{"compound": "Fe4N", "space_group": "P-4m2", "method": "r²SCAN", "density ρ [g/cm3]": 7.09, "E_compound − E_competing phases [meV/atom]": 182, "crystal binding energy relative to isolated atoms [eV per atom]": 4.59, "N(EF) [per eV per atom]": 0.60, "experiment": "Fe4N (E2_1 cubic, Pm-3m): density 7212 kg/m³"}
{"compound": "CsK2Si2NH4F20", "space_group": "P2_1, monoclinic", "method": "r²SCAN", "density ρ [g/cm3]": 2.56, "E_compound − E_competing phases [meV/atom]": 13, "crystal binding energy relative to isolated atoms [eV per atom]": 3.80}
{"compound": "MgPt", "space_group": "P213", "method": "r²SCAN", "density ρ [g/cm3]": 11.37, "crystal binding energy relative to isolated atoms [eV per atom]": 4.45, "N(EF) [per eV per atom]": 0.383}
{"compound": "In2AsN", "space_group": "P3, trigonal", "method": "r²SCAN+rVV10", "density ρ [g/cm3]": 6.21, "E_compound − E_competing phases [meV/atom]": 72, "crystal binding energy relative to isolated atoms [eV per atom]": 3.47, "N(EF) [per eV per atom]": 0.03}
{"compound": "LaYTiO5 (lanthanum yttrium titanium oxide)", "space_group": "P2_1/m, monoclinic", "method": "r²SCAN", "density ρ [g/cm3]": 5.11, "E_compound − E_competing phases [meV/atom]": 18, "crystal binding energy relative to isolated atoms [eV per atom]": 7.06}
{"compound": "rucklidgeite (PbBi2Te4)", "space_group": "R-3m", "method": "r²SCAN+rVV10", "density ρ [g/cm3]": 7.78, "crystal binding energy relative to isolated atoms [eV per atom]": 2.94, "experiment": "density 7.92 g/cm³ (trigonal)"}
{"compound": "Co2NiCu3As3 (cobalt nickel copper arsenide)", "space_group": "C2/m, monoclinic", "method": "r²SCAN+rVV10", "density ρ [g/cm3]": 8.58, "E_compound − E_competing phases [meV/atom]": 45, "crystal binding energy relative to isolated atoms [eV per atom]": 4.19, "N(EF) [per eV per atom]": 0.40}
{"compound": "CuHf2O5", "space_group": "P-1", "method": "r²SCAN", "density ρ [g/cm3]": 9.05, "crystal binding energy relative to isolated atoms [eV per atom]": 6.82}
{"compound": "MgBe8P6", "space_group": "R-3m", "method": "r²SCAN", "density ρ [g/cm3]": 2.29, "E_compound − E_competing phases [meV/atom]": 76, "crystal binding energy relative to isolated atoms [eV per atom]": 3.83, "N(EF) [per eV per atom]": 0.14}
{"compound": "OsIrB2 (osmium iridium boride)", "space_group": "P-6m2, hexagonal", "method": "r²SCAN", "density ρ [g/cm3]": 15.99, "E_compound − E_competing phases [meV/atom]": 38, "crystal binding energy relative to isolated atoms [eV per atom]": 7.14, "N(EF) [per eV per atom]": 0.31}
{"compound": "CeNb2Sb4 (cerium niobium antimonide)", "space_group": "Cmmm, orthorhombic", "method": "r²SCAN+rVV10", "density ρ [g/cm3]": 7.19, "E_compound − E_competing phases [meV/atom]": 285, "crystal binding energy relative to isolated atoms [eV per atom]": 4.51, "N(EF) [per eV per atom]": 0.65}
{"compound": "W6B (tungsten boride)", "space_group": "Fmmm, orthorhombic", "method": "r²SCAN", "density ρ [g/cm3]": 18.11, "E_compound − E_competing phases [meV/atom]": 192, "crystal binding energy relative to isolated atoms [eV per atom]": 7.64, "N(EF) [per eV per atom]": 0.48}
{"compound": "LaSc3Si3 (lanthanum scandium silicide)", "space_group": "P2_1/c, monoclinic", "method": "r²SCAN", "density ρ [g/cm3]": 4.02, "E_compound − E_competing phases [meV/atom]": 39, "crystal binding energy relative to isolated atoms [eV per atom]": 5.08, "N(EF) [per eV per atom]": 0.73}
{"compound": "Sc2MoO6 (scandium molybdenum oxide)", "space_group": "P2/c, monoclinic", "method": "r²SCAN", "density ρ [g/cm3]": 4.81, "E_compound − E_competing phases [meV/atom]": 27, "crystal binding energy relative to isolated atoms [eV per atom]": 6.50}
{"compound": "Cd2TiF6 (cadmium titanium fluoride)", "space_group": "R-3, rhombohedral", "method": "r²SCAN+U", "density ρ [g/cm3]": 3.69, "E_compound − E_competing phases [meV/atom]": 61}
{"compound": "BaTiAs2 (barium titanium arsenide)", "space_group": "C2/c, monoclinic", "method": "r²SCAN", "density ρ [g/cm3]": 4.68, "E_compound − E_competing phases [meV/atom]": 131, "crystal binding energy relative to isolated atoms [eV per atom]": 4.19, "N(EF) [per eV per atom]": 0.05}